First-principles data

Within rev-vdW-DF2, O migration in bulk Cu (remark: the same calculation in r2SCAN missed its lab check) is found to have a ΔE<sub>m</sub>, O interstitial of 0.51 eV.